{"compound": "amorphous In-Zn oxide (In:Zn = 5:1)", "system": "In atom (bonded to 5 O; 3.31 Å from the defect) at an O vacancy holding two H (charge +2; as one H on metal and a hydroxyl; the missing O was bonded to 2 In and 1 Zn; nearest metals Zn at 1.8 Å, In at 2.2 Å, In at 2.5 Å, In at 3.4 Å and In at 3.4 Å)", "method": "DFT-r2SCAN", "remark": "not checked against measurements; a learned potential made the glass; without the cell's charged background, about 0.2 eV higher per unit of positive charge; with the core hole its sign may differ", "initial-state In 1s binding-energy shift (relative to its element's mean in the defect-free film) [eV]": 0.35, "initial-state In 1s binding-energy shift (relative to the same atom without the defect) [eV]": 0.23}
{"compound": "Cl-terminated Ge(110)", "system": "neutral Pb atom on Ge's site, in-plane supercell area 1.36 nm²", "method": "r²SCAN+rVV10", "remark": "includes the strain of a crowded layer", "mean length of the Pb atom's bonds to the host (in the top atomic layer) [Å]": 2.68, "mean length of the Pb atom's bonds to the host (in the second atomic layer) [Å]": 2.67, "mean length of the Pb atom's bonds to the host (in the third atomic layer) [Å]": 2.65, "mean length of the Pb atom's bonds to the host (in the fourth atomic layer) [Å]": 2.64, "mean length of the Pb atom's bonds to the host (in the sixth atomic layer) [Å]": 2.63}
{"compound": "α-cristobalite SiO2(101) with 4.9 single silanols per nm²", "system": "band of the O-H stretch of OH bonded to Si (one mode per cell) at the reacting site after the step O-H* + MoCl5 → O-MoCl4* + HCl, 1.6 nm² cell", "method": "r²SCAN+rVV10", "remark": "not checked against measurements; the product may have lower forms", "infrared intensity (per cell, field normal to the surface) [km/mol]": 8.1}
{"compound": "V_O–2H complex near the Al2O3/Ga-terminated GaAs(001) interface", "system": "0.1 Å into the amorphous Al2O3 from interface 1, the upper cation-terminated (001) face of GaAs against Al2O3", "method": "DFT-HSE06", "remark": "one site in one model; a metastable level; includes a wider rearrangement of the stack; this method missed its lab check", "transition level above valence band of GaAs (+1/0) [eV]": 0.15, "transition level above valence band of GaAs (-1/-2) [eV]": 0.77}
{"compound": "amorphous In-Zn oxide (In:Zn = 1:2)", "system": "O atom (bonded to 4 In at 2.15 to 2.30 Å), defect-free, quenched sample 4", "method": "DFT-r2SCAN", "remark": "such values missed their lab check; a learned potential made the glass; the sign means little, as η is near 1", "quadrupole coupling C_Q of ¹⁷O [MHz]": -1.95, "field-gradient asymmetry η": 0.94}
{"compound": "3C-SiC", "space_group": "F-43m", "system": "Zr on C's site, neutral, Zr relaxed off the site, like an interstitial beside a vacancy", "method": "PBEsol (partly with r²SCAN force constants) + T-matrix", "remark": "not checked against measurements; from a small supercell, whose images affect the defect strongly", "lowest resonant phonon-scattering frequency (sharp or broad, from the scattering phase shifts) [THz]": 2.8}
{"compound": "the gas-phase ion-pair formation e⁻ + GeMe3(iPr) → GeMe2(iPr)⁺ + CH3⁻ + e⁻", "method": "CCSD(T)//ωB97X-D3(BJ)", "remark": "not checked against measurements", "thermochemical threshold energy at 0 K [eV]": 9.65}
{"compound": "reaction Mo(CH2CHCH2)Cp(CO)2* → Mo(CH2CHCH2)Cp(CO)* + CO* on Mo(321) precovered with 1.8 CH2CHCH2 per nm²", "system": "slab cell with a surface area of 1.67 nm²", "method": "harmonic transition-state theory on optB88-vdW//rev-vdW-DF2", "remark": "the same calculation in rev-vdW-DF2 missed its lab check on clean surfaces' barriers; the layer rearranges into a higher form than its reference, and a lower one may exist; an adsorbate's ring lies on the surface, and has nearly left its metal; the search may have missed a lower arrangement of the layer; may be too fast, as any rise to the separated fragments isn't counted", "log10 of the forward rate constant in s⁻¹ (200 °C)": 8.9, "log10 of the forward rate constant in s⁻¹ (300 °C)": 9.7, "log10 of the forward rate constant in s⁻¹ (400 °C)": 10.2}